DFT results

Al2La (space group Fd-3m), interstitial Al by PBEsol + defect scattering theory (remark: not checked against measurements; less reliable, as a host atom has left its site; another form may be the real one; may not be converged with the cell's size) -> specific residual resistivity (dilute limit) 16.3 μΩ cm per at.%
single Ru adatom on Mo(110) with Ti in a quarter of its top layer by RPBE (remark: not checked against measurements; the added element's arrangement is assumed) -> lowest-barrier direction's hop activation energy 0.799 eV
ferroelectric Pca2_1 ZrO<sub>2</sub>(001) film sandwiched between V-terminated VN(111) electrodes under short-circuit conditions, 8 cation layers thick, VN (NaCl structure) strained to the film's in-plane lattice, single-domain state, abrupt interfaces, polarization zero at cubic fluorite by PBEsol with a finer k-mesh on r2SCAN+rVV10 geometries (remark: the same calculation in HSE06 missed its lab check; the electrode is strained by up to 5.0%) -> electron Schottky barrier height with polarization pointing away from the interface 0.98 eV, electron barrier Φ<sub>e</sub> at the interface with positive bound polarization charge 1.18 eV, hole SBH at the interface on the tail side of the polarization vector 2.88 eV, hole Schottky barrier height with polarization pointing toward the interface 2.68 eV
β-Si<sub>3</sub>N<sub>4</sub>(0001) (θ_F = 6.0 nm⁻², θ_NH = 6.0 nm⁻²), etch step (*N)SiF3 + *Si-F → *N-*Si + SiF4(g), where the two that stay were already bonded before the step (SiF4 leaving, with a neighbour's F; once the site has reacted with 2 HF), surface area of 1.50 nm² per cell by RPBE//r2SCAN+rVV10 (remark: r2SCAN+rVV10 missed its lab check on desorption; the product is barely a minimum) -> E<sub>des</sub>(product) -0.15 eV
free pair of neutral silver and barium atoms, lowest electronic state found, relative to the separated-atom limit by scalar-relativistic Hartree-Fock (remark: not checked against measurements) -> pair interaction energy at an interatomic distance of 0.35 Å 9502.7 eV, pair interaction energy at an interatomic distance of 0.4 Å 6629.8 eV, pair interaction energy at an interatomic distance of 0.45 Å 4797.5 eV, pair interaction energy at an interatomic distance of 0.5 Å 3546.9 eV, pair interaction energy at an interatomic distance of 0.6 Å 1995.8 eV, pair interaction energy at an interatomic distance of 0.7 Å 1168.6 eV
TiI4 adsorbed on bare Ge(100), with buckled dimers (p(2×2)), coverage 0.78 per nm², intact by r2SCAN+rVV10 (remark: this method missed its lab check; the gap nearly closes, so it's sensitive to the cell and method) -> E<sub>ad</sub> (negative values indicate attraction to the surface) -2.05 eV
Ir(111) surface with a 1/4 ML (2×2) oxygen overlayer in fcc hollow sites, C atom (in CH3; bonded to 3 H, and to O of the surface) of reacted SiMe3(NMe2) (split into C4H12NSi (on Ir and O) and CH3 (on O)), 0.98 nm⁻² coverage by PBEsol ΔSCF on r2SCAN+rVV10 geometries (remark: not checked against measurements; other products may be lower) -> C 1s core-level shift vs. C bound to 3 H and Si in gas-phase DMATMS after adding the work function of the adsorbate-free surface 2.01 eV
surface decomposition of SiHCl<sub>3</sub>* to SiCl<sub>3</sub>* + H* on the Si termination of Mo<sub>5</sub>Si<sub>3</sub>(110) by RPBE//rev-vdW-DF2 (remark: not checked against measurements) -> ΔE of reaction with adsorbates at infinite separation -0.89 eV